1. hexagonal C₂GaGeMo₄ (P6̄m2, #187): DFT (r2SCAN) lattice constant a 3.108 Å, lattice constant c 12.70 Å, density 8.596 g/cm³, mean distance to the nearest neighbour 2.269 Å, shortest distance between two atoms 2.112 Å